NH2NH adsorbed on Ru(0001) precovered with 2.9 tmm per nm², 1.02 nm² cell, tmm: trimethylenemethane; optB88-vdW//rev-vdW-DF2 (remark: the same calculation in rev-vdW-DF2 missed its lab check on clean surfaces); formation energy with NH3(g) and H2(g) as reference states: 1.08 eV; weakening of adsorption relative to the clean surface (positive if weaker): 1.00 eV
atomic H coadsorbed with 3.7 preadsorbed N atoms per nm² on Ir(111), surface cell area 1.61 nm²; optB88-vdW//rev-vdW-DF2 (remark: the same calculation in rev-vdW-DF2 missed its lab check on clean surfaces); formation energy relative to H2(g): -0.44 eV